Calculated properties

crystal & case & functional & remark & result \\
\hline
α-cristobalite SiO2(101) with 4.9 single silanols per nm² & band of the antisymmetric C-H stretch of CH3 bonded to O (4 modes per cell) at the reacting site after the step O-Hf(OMe)3* → O-HfH(OMe)2* + H2C=O (earlier: Hf(OMe)4 monomer binds at O-H and loses OMe as MeOH), 1.6 nm² cell & r2SCAN+rVV10 & the product may have lower forms & mean length of the bonds involved in the stretch 1.094 angstrom; longitudinal Cartesian force constant between the bonded atoms 29.6 eV/Å² \\
silicon (001) (clean, 2x1 reconstruction) & band of the symmetric Si-Cl stretch of Cl bonded to Si (mixed with the motion of the slab's own bonds; Si-Si stretch of Si bonded to three Cl and Si; the lower in wavenumber of 2 such; one mode per cell) at the reacting site after the step SiHCl3(g) → SiCl3* + H* (at the two atoms of one dimer (bare Si and bare Si)), 2.4 nm² cell & rev-vdW-DF2 & the product may have lower forms & mean length of the bonds involved in the stretch 2.069 angstrom \\